Computed values

At the vdW-DF-cx level, a vanadium substitutional on Ti in ordered Hf$_{0.5}$Ti$_{0.5}$S$_2$ (No. 156) (1 out of 4) shows a net spin magnetic moment per cell of 1 Bohr magnetons and a largest single-site spin moment (m$_{max}$) of 0.945 Bohr magnetons. According to PBE, a S$_{Cl}$ center in H$_{12}$CrN$_4$Cl$_2$I (No. 12) (1 out of 4) has a net spin magnetic moment per cell of 5 Bohr magnetons and a largest single-site spin moment (m$_{max}$) of 2.785 Bohr magnetons. According to PBEsol, a Sn$_{In}$ center in Al$_2$GaInO$_6$ (No. 146) (1 out of 4) (remark: doubtful) has a net spin magnetic moment per cell of 0.481 Bohr magnetons and a largest single-site spin moment (m$_{max}$) of 0.159 Bohr magnetons. According to PBE+D4, a C$_{N}$ center in cubic antiperovskite Ba$_3$NBi (doped with 25% carbon) has a net spin magnetic moment per cell of 0.926 Bohr magnetons. According to r2SCAN, Bi substituting for Ge (site 2 of 2) in HfZrGe2O8 (I-4) (1 in 4) has a net spin magnetic moment per cell of 1 Bohr magnetons and a largest single-site spin moment (m$_{max}$) of 0.164 Bohr magnetons. At the PBE level, an As$_{S}$ center in Cr$_2$ZnS$_4$ (No. 141) (1 out of 16) (remark: doubtful: the moment doesn't fit the electron count, so bands are partly filled on this k-mesh) shows a net spin magnetic moment per cell of 22.89 Bohr magnetons and a largest single-site spin moment (m$_{max}$) of 2.693 Bohr magnetons. According to r2SCAN, a Ge$_{Al}$ center in Al$_3$GaMg$_2$O$_8$ (No. 166) (1 out of 6) (remark: doubtful) has a net spin magnetic moment per cell of 0.360 Bohr magnetons and a largest single-site spin moment (m$_{max}$) of 0.086 Bohr magnetons. At the PBEsol level, a Cd$_{La}$ center in LaCsS$_2$ (No. 166) (1 out of 7) shows a net spin magnetic moment per cell of 1 Bohr magnetons and a largest single-site spin moment (m$_{max}$) of 0.110 Bohr magnetons. At the PBEsol+U level, a Zn$_{Cr}$ center in CrF$_3$ (No. 167) (1 out of 8) shows a net spin magnetic moment per cell of 20 Bohr magnetons and a largest single-site spin moment (m$_{max}$) of 2.874 Bohr magnetons. According to r2SCAN, a neutral V$_{Al}$ center in ordered Sc$_{0.5}$Al$_{0.5}$N (No. 123) (32-atom supercell) (remark: doubtful) has a net spin magnetic moment per cell of 1.061 Bohr magnetons. According to r2SCAN, an Ir$_{Ni}$ center in Ni (No. 225) (1 out of 27) (remark: doubtful) has a net spin magnetic moment per cell of 19.43 Bohr magnetons. According to PBE, a N$_{O}$ center (next to 5 Mg and 1 Zn) in ordered Mg$_{0.75}$Zn$_{0.25}$O (No. 12) (doped with 12.5% nitrogen) has a net spin magnetic moment per cell of 1 Bohr magnetons and a largest single-site spin moment (m$_{max}$) of 0.409 Bohr magnetons. According to PBE, a neutral Li$_{i}$ center in w-AlN (36-atom supercell) (remark: doubtful) has a net spin magnetic moment per cell of 0.094 Bohr magnetons and a largest single-site spin moment (m$_{max}$) of 0.002 Bohr magnetons. At the PBEsol level, an In$_{Mn}$ center in wolframite-type MoMnO$_4$ (1 out of 4) (remark: not the ground state) shows a net spin magnetic moment per cell of 14 Bohr magnetons and a largest single-site spin moment (m$_{max}$) of 3.755 Bohr magnetons. According to PBE, a neutral V$_{As}$ center in ordered AlP$_{0.5}$As$_{0.5}$ (No. 156) (36-atom simulation cell, +1.2% equibiaxial strain parallel to (0001)) (remark: doubtful: the moment doesn't fit the electron count, so bands are partly filled on this k-mesh) has a net spin magnetic moment per cell of 0.776 Bohr magnetons and a largest single-site spin moment (m$_{max}$) of 0.031 Bohr magnetons. At the PBEsol+U level, a Cu$_{Ni}$ center in NiO (No. 166) (1 out of 14) shows a net spin magnetic moment per cell of 1 Bohr magnetons and a largest single-site spin moment (m$_{max}$) of 1.630 Bohr magnetons. According to PBEsol, a Zr$_{V}$ center in V$_2$MnK$_2$O$_7$ (No. 113) (1 out of 4) has a net spin magnetic moment per cell of 8.998 Bohr magnetons and a largest single-site spin moment (m$_{max}$) of 4.093 Bohr magnetons. At the vdW-DF-C09 level, a neutral V$_{Pd}$ center (6-fold site) in Pd$_2$KO$_3$ (No. 166) (24-atom supercell) (remark: doubtful: the moment doesn't fit the electron count, so bands are partly filled on this k-mesh) shows a net spin magnetic moment per cell of 1.394 Bohr magnetons and a largest single-site spin moment (m$_{max}$) of 0.206 Bohr magnetons. According to PBE, a neutral V$_{Cd}$ center in fluorite CdF$_2$ (24-atom supercell) has a net spin magnetic moment per cell of 2 Bohr magnetons and a largest single-site spin moment (m$_{max}$) of 0.139 Bohr magnetons. At the PBE level, a Ge$_{Al}$ center (next to 1 As and 3 Sb) in Al$_3$Sb$_2$As (No. 156) (1 out of 12) (remark: doubtful: the moment doesn't fit the electron count, so bands are partly filled on this k-mesh) shows a net spin magnetic moment per cell of 0.554 Bohr magnetons and a largest single-site spin moment (m$_{max}$) of 0.054 Bohr magnetons. According to LDA, a neutral V$_{Ge}$ center in GeSi$_2$N$_4$ (No. 11) (28-atom supercell) (remark: doubtful: the moment doesn't fit the electron count, so bands are partly filled on this k-mesh) has a net spin magnetic moment per cell of 1.851 Bohr magnetons and a largest single-site spin moment (m$_{max}$) of 0.581 Bohr magnetons. According to PW91, a Hf$_{Y}$ center in NbYO$_4$ (No. 4) (1 out of 4) (remark: doubtful: the moment doesn't fit the electron count, so bands are partly filled on this k-mesh) has a net spin magnetic moment per cell of 0.565 Bohr magnetons and a largest single-site spin moment (m$_{max}$) of 0.135 Bohr magnetons. At the PBEsol level, a neutral Li monovacancy (V_{Li}) in layered CoLiO2 (simulation box of 28 atoms) shows a net spin magnetic moment per cell of 1 Bohr magnetons and a largest single-site spin moment (m$_{max}$) of 0.125 Bohr magnetons. According to PBE, a neutral Ga vacancy in ScInGa2O6 (P-3m1) (30-atom cell) has a net spin magnetic moment per cell of 2.996 Bohr magnetons and a largest single-site spin moment (m$_{max}$) of 0.443 Bohr magnetons. At the PBEsol level, a neutral V$_{As}$ center (site 1 of 2) in ordered GaP$_{0.4}$As$_{0.6}$ (No. 8) (30-atom supercell) (remark: doubtful: it relaxed to a cell whose proportions differ from the given one's by over 8%) shows a net spin magnetic moment per cell of 0.657 Bohr magnetons and a largest single-site spin moment (m$_{max}$) of 0.098 Bohr magnetons. According to PBE, a Bi$_{Sn}$ center in cubic SnSrO$_3$ (No. 221) (1 out of 8) (remark: doubtful) has a net spin magnetic moment per cell of 0.408 Bohr magnetons and a largest single-site spin moment (m$_{max}$) of 0.045 Bohr magnetons. According to HSEsol, Fe substituting for Ga (next to 1 As and 3 Sb) in Ga2AlAs2Sb (P3m1) (1 in 8) (remark: doubtful: the k-mesh, or the interpolation on it, may be too coarse) has a net spin magnetic moment per cell of 3 Bohr magnetons and a largest single-site spin moment (m$_{max}$) of 3.176 Bohr magnetons. At the PBEsol level, a Zr$_{Nb}$ center in ilmenite-type NbLiO$_3$ (No. 148) (1 out of 8) shows a net spin magnetic moment per cell of 0.996 Bohr magnetons and a largest single-site spin moment (m$_{max}$) of 0.068 Bohr magnetons. According to rSCAN, an As$_{S}$ center in NbLi$_3$S$_4$ (No. 215) (doped with 25% arsenic) has a net spin magnetic moment per cell of 1 Bohr magnetons and a largest single-site spin moment (m$_{max}$) of 0.263 Bohr magnetons. According to r2SCAN, a neutral V$_{In}$ center in ordered InSb$_{0.25}$P$_{0.75}$ (No. 215) (32-atom supercell) (remark: doubtful: the moment doesn't fit the electron count, so bands are partly filled on this k-mesh) has a net spin magnetic moment per cell of 0.607 Bohr magnetons and a largest single-site spin moment (m$_{max}$) of 0.049 Bohr magnetons. At the vdW-DF-cx level, a Mn$_{Ru}$ center (next to 1 Ge, 6 Ru and 6 Si) in ordered RuGe$_{0.25}$Si$_{0.75}$ (No. 146) (doped with 12.5% manganese) (remark: doubtful: the moment doesn't fit the electron count, so bands are partly filled on this k-mesh) shows a net spin magnetic moment per cell of 3.33 Bohr magnetons and a largest single-site spin moment (m$_{max}$) of 2.816 Bohr magnetons. According to PBEsol+D3(BJ), an Al$_{Si}$ center (site 2 of 2) in alpha-Si$_3$N$_4$ (No. 159) (1 out of 12) (remark: doubtful) has a net spin magnetic moment per cell of 0.431 Bohr magnetons and a largest single-site spin moment (m$_{max}$) of 0.028 Bohr magnetons.